Simulation summary

Task: estimate the DLPNO-CCSD(T)/CBS//B3LYP-D4 plus ωB97M-V/SMD solvation result for the wet chemical oxidation of the Ge-Si bond in SiGe (cluster model GeH2(SiH3)-SiH3) by aqueous H2O2 (2 further explicit waters, etchant at 1 mol/L, multistep oxidation) (remark: this method missed its lab check).
Answer: Gibbs energy of the reactant complex relative to the separated reactants (25 °C) 28.4 kJ/mol, Gibbs energy of the intermediate relative to the separated reactants (with the bond whole, 25 °C) 132.5 kJ/mol, Gibbs energy of the second transition state relative to the separated reactants (Ge-O forms, Ge-Si breaks, O-O breaks and H transfer, 25 °C) 142.0 kJ/mol and Gibbs energy of the product complex relative to the separated reactants (25 °C) -405.7 kJ/mol